DFT results

| Formula | System | Theory | Remark | NQCC C_Q for ¹⁷O [MHz] |
|---|---|---|---|---|
| amorphous InGaZnO4 | O atom (bonded to 2 In and 2 Ga; 2.96 Å from the defect) at an O vacancy (charge 0; the missing O was bonded to 2 Ga and 1 Zn; nearest metals Ga at 1.6 Å, Zn at 1.6 Å, Ga at 1.7 Å, Zn at 3.1 Å and In at 3.3 Å) | HSE06 on r2SCAN geometries | such values missed their lab check; a learned potential made the glass | 4.13 |